1. Ca6AgAuAl4 (I4/mmm): DFT (PBEsol) electronic DOS in a window of about ±0.4 eV centered on the Fermi energy 0.542 states/eV per atom
2. TaNbPt<sub>2</sub>Pd<sub>8</sub> (C2/m, monoclinic), under uniaxial strain of +1.5% in the [100] direction: vdW-DF-cx electronic DOS in a window of about ±0.4 eV centered on the Fermi energy 0.640 states/eV per atom
3. Ti2CuZn (Cmmm): r2SCAN meta-GGA electronic DOS in a window of about ±0.4 eV centered on the Fermi energy 0.726 states/eV per atom, degree of spin polarisation around E<sub>F</sub> -3.84 %, maximum zone-centre phonon frequency ω<sub>max</sub> of the modelled cell 259.3 cm^-1, largest local magnetic moment (spin contribution) 0.674 μ_B
4. MgNi<sub>2</sub>Sb (Immm, orthorhombic): DFT (PBEsol) electronic DOS in a window of about ±0.4 eV centered on the Fermi energy 0.448 states/eV per atom, maximum zone-centre phonon frequency ω<sub>max</sub> of the modelled cell 290.9 cm^-1
5. HfV2Rh9 (P-3m1), +0.8% biaxial strain in the (0001) plane: r2SCAN-L electronic DOS in a window of about ±0.4 eV centered on the Fermi energy 0.757 states/eV per atom
6. Ca<sub>2</sub>Pd<sub>2</sub>CoNiP<sub>4</sub> (C222, orthorhombic): HISS electronic DOS in a window of about ±0.4 eV centered on the Fermi energy 0.248 states/eV per atom, degree of spin polarisation around E<sub>F</sub> -3.11 %, largest local magnetic moment (spin contribution) 1.881 μ_B
7. Ta<sub>3</sub>C<sub>2</sub>As (P6<sub>3</sub>/mmc, hexagonal): HSE06 hybrid DFT electronic DOS in a window of about ±0.4 eV centered on the Fermi energy 0.340 states/eV per atom
8. InSn (Fddd, orthorhombic): AM05 electronic DOS in a window of about ±0.4 eV centered on the Fermi energy 0.494 states/eV per atom
9. Sn<sub>5</sub>SiP<sub>6</sub> (Cm, monoclinic): r2SCAN+D3(BJ) electronic DOS in a window of about ±0.4 eV centered on the Fermi energy 0.063 states/eV per atom, maximum zone-centre phonon frequency ω<sub>max</sub> of the modelled cell 438.2 cm^-1, formation energy referenced to the R3m phases of SiP and SnP 19.81 meV/atom
10. Ir<sub>6</sub>Zn<sub>3</sub>ZrAl<sub>2</sub> (Immm, orthorhombic), biaxially strained by -1.5% in the (100) plane: r2SCAN meta-GGA electronic DOS in a window of about ±0.4 eV centered on the Fermi energy 0.215 states/eV per atom, elastic strain energy 8.912 meV/atom, average in-plane stress (tensile positive) -7.014 GPa
11. Ga<sub>2</sub>AlSbAs<sub>2</sub> (C222, orthorhombic): r2SCAN+SOC electronic DOS in a window of about ±0.4 eV centered on the Fermi energy 0.327 states/eV per atom
12. Ba<sub>2</sub>PdAuP<sub>2</sub> (Amm2, orthorhombic): r2SCAN meta-GGA electronic DOS in a window of about ±0.4 eV centered on the Fermi energy 0.272 states/eV per atom, maximum zone-centre phonon frequency ω<sub>max</sub> of the modelled cell 292.1 cm^-1
13. Co<sub>3</sub>NiV<sub>2</sub>Si<sub>6</sub> (Fmm2, orthorhombic): DFT-LDA electronic DOS in a window of about ±0.4 eV centered on the Fermi energy 0.361 states/eV per atom
14. HfPtZn (P-62m, hexagonal): rSCAN electronic DOS in a window of about ±0.4 eV centered on the Fermi energy 0.554 states/eV per atom
15. PdPtGe<sub>2</sub> (Pmn2<sub>1</sub>, orthorhombic): rSCAN electronic DOS in a window of about ±0.4 eV centered on the Fermi energy 0.269 states/eV per atom
16. Ba<sub>2</sub>Sr<sub>2</sub>InGa<sub>3</sub>Al<sub>4</sub> (I4mm, tetragonal): HSE06 hybrid DFT electronic DOS in a window of about ±0.4 eV centered on the Fermi energy 0.237 states/eV per atom, formation energy referenced to the P4mm phases of BaSrGa<sub>2</sub>Al<sub>2</sub> and BaSrIn<sub>2</sub>Al<sub>2</sub> 4.468 meV/atom